Computed values

amorphous InGaZnO_x (In/Ga/Zn molar ratio 2/1/1), O atom (neighbours Zn at 1.96 Å (which has 4 O), Zn at 1.99 Å (4 O), In at 2.15 Å (6 O), In at 2.16 Å (6 O)), 1 eV broadening applied, energies calibrated with the experimental ZnO peak, for defect-free quenched realization 4 after reorganising to a lower-energy structure by r2SCAN with half a core hole (remark: such values missed their lab check; a learned potential made the glass) => peak energy of the O K-edge absorption (5th of 5 peaks) 545.9 eV
amorphous InGaZnO4, O atom (neighbours Zn at 1.97 Å (which has 4 O), Zn at 2.04 Å (3 O), Zn at 2.07 Å (4 O), In at 2.13 Å (5 O); 2.78 Å from the defect) at an O vacancy (charge 0; the missing O was bonded to 1 Ga and 2 Zn; nearest metals Zn at 1.6 Å, Ga at 1.7 Å, Zn at 1.8 Å, Zn at 2.7 Å and Zn at 3.3 Å), 1 eV broadening, energy scale calibrated to ZnO's measured peak by LAK with a full core hole on r2SCAN geometries (remark: such values missed their lab check; a learned potential made the glass) => peak energy of the O K-edge absorption (5th of 5 peaks) 545.7 eV
amorphous InGaZnO_x (In/Ga/Zn molar ratio 2/1/2), O atom (of a hydroxyl; neighbours Zn at 2.11 Å (which has 4 O), In at 2.28 Å (5 O), In at 2.48 Å (5 O); H at 0.982 Å; 0.98 Å from the defect) at interstitial H (charge +1; as a hydroxyl; nearest metals In at 2.5 Å, Zn at 2.7 Å, In at 2.8 Å, Ga at 2.9 Å and In at 3.1 Å), smeared by 1 eV, energy axis anchored to the peak position measured for ZnO by r2SCAN with a full core hole (remark: such values missed their lab check; a learned potential made the glass) => peak energy of the O K-edge absorption (5th of 5 peaks) 546.9 eV
amorphous InGaZnO_x (In/Ga/Zn molar ratio 4/2/3), O atom (neighbours Zn at 2.02 Å (which has 4 O), In at 2.04 Å (5 O), Zn at 2.11 Å (5 O), In at 2.12 Å (6 O)), defect-free quenched configuration #1, spectral broadening 1 eV, measured ZnO peak used as the energy calibration standard by r2SCAN with a full core hole (remark: such values missed their lab check; a learned potential made the glass) => peak energy of the O K-edge absorption (5th of 5 peaks) 546.6 eV